HfO<sub>2</sub>PbS [P4/mmm] was studied in DFT-PBE, where its a equals 4.128 Å, its lattice parameter c equals 5.197 Å, its crystallographic density D<sub>x</sub> equals 8.433 g cm⁻³ and its average distance from each atom to its closest neighbor equals 2.342 Å.